DFT results

We ran PET-OMAD-S (machine-learned potential) on Cu1 Hf2 Sb3 (space group P-4m2) and found that its bulk modulus is 97 GPa.
When As1 B4 In1 P1 Sb3 (space group P1) is calculated with PET-OMAD-S (machine-learned potential), the bulk modulus is 98 GPa.
We ran PET-OMat-S (machine-learned potential) on HfGe2SiO8 (space group I-4m2) and found that its bulk modulus is 176 GPa.
We ran PBEsol on Pt5 Rh1 (space group C2/m) and found that its bulk modulus is 290 GPa.